| Compound | Symmetry | Method | Result |
|---|---|---|---|
| CaSeO₄·2H₂O | C2/c, #15 | r2SCAN+rVV10 | net magnetic moment μ 0.0 μB per atom |
| KSc₂InSe₄ | C2/m, #12 | r2SCAN+rVV10 | density ρ 4.59 g/cc; energy relative to the most stable decomposition products 13 meV per atom; cohesive energy 4.48 eV per atom |
| LaSbSiO₆ | P312, #149 | DFT-r2SCAN | net magnetic moment μ 0.0 μB per atom |
| NiMn2TcO6 | P21/c | r2SCAN+U | formation energy per atom -1.7 eV per atom |
| CuRhF₆ | R-3, #148 | DFT-r2SCAN | net magnetic moment μ 0.2 μB per atom |
| BaRuO₂N | Cmcm, #63 | r2SCAN+rVV10 | spin polarisation of the current along its most favourable direction 0.0 %; maximal altermagnetic spin-splitting energy 0.00 eV; average altermagnetic spin splitting 0.000 eV |
| Cs₂KZrOF₅ | I4mm, #107 | DFT-HSE06 | calculated energy band gap 6.7 eV |
| Li₂BeCO₄ | I-4, #82 | DFT-r2SCAN | density ρ 2.75 g/cc; energy relative to the most stable decomposition products 149 meV per atom; cohesive energy 5.36 eV per atom |